Simulation summary

Crystal & System & Theory & Singlet–quintet electronic energy gap (E_quintet − E_singlet) [eV] \\
\hline
gaseous Mn(EtCp)2⁻ & singlet, anion of: bis(ethylcyclopentadienyl)manganese & PBE0-D3(BJ)//ωB97X-D3(BJ) & 0.30 \\